Calculated properties

Formula  Case  Method  Remark  Initial-state Si 2p core-level binding-energy shift relative to the perfect crystal, averaged over 3 atoms 2.9 Å from the defect center [eV]  Initial-state Si 2p core-level binding-energy shift relative to the perfect crystal, averaged over 3 atoms 3.4 Å from the defect center [eV]
4H-silicon carbide  C_Si-S_C complex, 4H polytype, charge 0, on the C site with 4 Si at 1.88 to 1.90 Å and the Si site with 4 C at 1.88 to 1.89 Å  r²SCAN  such values missed their lab check; the frozen core may make Si's shifts 10 to 20% too large  0.46  -0.29